Formula & Symmetry & Method & Net magnetic moment [μB per atom] \\
\hline
Ca2(CN2)F2 & P-3m1 & r2SCAN+rVV10 & 0.00 \\
MnGeO4 & I4_1md, no. 109 & r2SCAN+U & 0.00 \\
TiS2 & R-3m & rev-vdW-DF2 & 0.00 \\
orthorhombic ScRuSi & - & r2SCAN meta-GGA & 0.00 \\